DFT results

- Al5 As5 Ga1 P1 (space group R3), neutral vacancy on the As sublattice (site 2 of 3), 24-atom cell, from the pure elements: r2SCAN meta-GGA formation enthalpy 4.29 eV
- La3In3Ga (space group P-1), neutral In-on-Ga antisite, 28-atom cell, from the pure elements: WC (remark: doubtful: it includes the strain energy of another functional's geometry) formation enthalpy 0.14 eV
- BaAu2AgGa intermetallic (space group I-4m2), neutral vacancy on the Au sublattice, 25-atom cell, from the pure elements: r2SCAN meta-GGA formation enthalpy 0.67 eV
- Ta2CSi (space group P63/mmc), neutral C-on-Si antisite, 32-atom cell, from the pure elements: DFT (PBEsol) formation enthalpy 2.37 eV
- SrCu intermetallic (space group Pnma), neutral vacancy on the Cu sublattice (site 2 of 2), 32-atom cell, Cu-rich: DFT (PBEsol) formation enthalpy 0.34 eV
- Ca2Ir2GaSi (space group P4mm), neutral O interstitial, 24-atom cell, from the pure elements: r2SCAN+D3(BJ) formation enthalpy -4.92 eV
- Zn2Cr3GaSe8 (zinc chromium gallium selenide) (space group R-3m), neutral vacancy on the Se sublattice (next to 2 Cr, 1 Ga and 1 Zn), 28-atom cell, from the pure elements: MACE-MPA-0 (machine-learned potential) (remark: not the ground state) formation enthalpy 2.11 eV
- PdSeO3, neutral Pd-on-Se antisite in a sheet, 40-atom cell, from the pure elements: r2SCAN+rVV10 formation enthalpy 3.42 eV
- AgMnInTe3 (silver manganese indium telluride) (space group P1), neutral vacancy on the Ag sublattice, 36-atom cell, from the pure elements: HSE06 hybrid DFT (remark: doubtful: it includes the strain energy of another functional's geometry) formation enthalpy 1.25 eV
- B1 Ga1 In2 P4 (space group Pm), neutral vacancy on the P sublattice (site 4 of 4), 32-atom cell, from the pure elements: r2SCAN+D4 formation enthalpy 1.83 eV
- MgLa7 intermetallic (space group Fm-3m), neutral vacancy on the Mg sublattice, 32-atom cell, Mg-rich: WC (remark: doubtful: it includes the strain energy of another functional's geometry) formation enthalpy 2.10 eV
- Mg2Ga5 intermetallic (space group I4/mmm), neutral vacancy on the Mg sublattice, 28-atom cell, Mg-rich: optPBE-vdW (remark: doubtful: it includes the strain energy of another functional's geometry) formation enthalpy 0.63 eV
- Cd8S7Se (space group Pmm2), neutral S-on-Cd antisite (site 5 of 6), 32-atom cell, from the pure elements: DFT (PBEsol) formation enthalpy 3.01 eV
- WTiMo2S8 (tungsten titanium molybdenum sulfide) (space group Imm2), neutral vacancy on the Mo sublattice, 24-atom cell, from the pure elements: r2SCAN+rVV10 (remark: doubtful: it includes the strain energy of another functional's geometry) formation enthalpy 6.46 eV
- CuNiIrS4 (copper nickel iridium sulfide) (space group Imma), neutral Ni on the Ir site, 28-atom cell, from the pure elements: HSE06 hybrid DFT (remark: doubtful: it includes the strain energy of another functional's geometry) formation enthalpy 0.67 eV
- NbWO4 (niobium tungsten oxide) (space group I41md), neutral vacancy on the W sublattice, 36-atom cell, from the pure elements: PET-OMAD-S (machine-learned potential) formation enthalpy 1.11 eV
- Y2Ir3PdGa4 intermetallic (space group P-4m2), neutral Pd on the Ir site (4-fold site), 30-atom cell, from the pure elements: r2SCAN+SOC formation enthalpy -0.21 eV
- HfTaSSe3 (space group P3m1), neutral S vacancy, 24-atom cell, from the pure elements: PET-OMat-S (machine-learned potential) (remark: doubtful: it includes the strain energy of another functional's geometry) formation enthalpy 2.59 eV
- Ba2ZrSnO6 (barium zirconium tin oxide) (space group P4/mmm), neutral vacancy on the Ba sublattice, 30-atom cell, from the pure elements: r2SCAN meta-GGA formation enthalpy 9.89 eV
- La2YSb2 (lanthanum yttrium antimonide) (space group P4/mbm), neutral C interstitial defect, 30-atom cell, from the pure elements: PET-MAD-S 1.6 (machine-learned potential) formation enthalpy -0.54 eV
- Cd1 S3 Se3 Zn5 (space group Cm), neutral S on the Se site (site 3 of 3), 36-atom cell, from the pure elements: PET-OMat-S (machine-learned potential) formation enthalpy -0.16 eV
- Cd1 S2 Te3 Zn4 (space group Cm), neutral vacancy on the Zn sublattice (site 1 of 4), 30-atom cell, from the pure elements: WC (remark: doubtful: it includes the strain energy of another functional's geometry) formation enthalpy 2.27 eV
- Pb7 S5 Se1 Te1 (space group Imm2), neutral vacancy on the S sublattice (site 2 of 5), 28-atom cell, from the pure elements: DFT (PBEsol) formation enthalpy 2.13 eV
- Ba3YNb2O9 (barium yttrium niobium oxide) (space group P-3m1), neutral native Y interstitial, 30-atom cell, from the pure elements: HSE06 hybrid DFT (remark: doubtful: it includes the strain energy of another functional's geometry) formation enthalpy 5.66 eV
- MgPd2Ga intermetallic (space group Fm-3m), neutral vacancy on the Ga sublattice, 32-atom cell, from the pure elements: HSE06 hybrid DFT (remark: doubtful: it includes the strain energy of another functional's geometry) formation enthalpy 2.14 eV
- PtPdS4 (space group P21/c), neutral S vacancy (next to 2 Pt and 1 S), 24-atom cell, from the pure elements: r2SCAN+rVV10 formation enthalpy 3.15 eV
- C5 Si4 Ti1 (space group Imm2), neutral vacancy on the C sublattice (next to 2 Si and 2 Ti), 50-atom cell, from the pure elements: HSE06 hybrid DFT formation enthalpy 2.08 eV
- As1 Ga3 P2 (space group Cc), neutral As on the Ga site (site 2 of 3), 36-atom cell, from the pure elements: HSE06 hybrid DFT (remark: doubtful: it includes the strain energy of another functional's geometry) formation enthalpy 2.89 eV
- ScIn4GaN6 (space group Cm), neutral In vacancy (site 3 of 4), 36-atom cell, from the pure elements: HSE06 hybrid DFT (remark: doubtful: the cell's symmetry or starting geometry may have kept it from a lower structure) formation enthalpy 6.59 eV
- Ag4 As3 Sb1 Sr2 (space group P-4m2), neutral vacancy on the Sr sublattice, 30-atom cell, from the pure elements: SevenNet-l3i5 (machine-learned potential) formation enthalpy 3.41 eV
- Ti4V3C2N5 (space group P-1), neutral Ti vacancy (site 1 of 2), 28-atom cell, from the pure elements: HSE06 hybrid DFT (remark: doubtful: it includes the strain energy of another functional's geometry) formation enthalpy 3.73 eV
- GaAl7P8 (space group P3m1), neutral Al-on-P antisite (site 3 of 8), 48-atom cell, from the pure elements: SevenNet-l3i5 (machine-learned potential) formation enthalpy 3.38 eV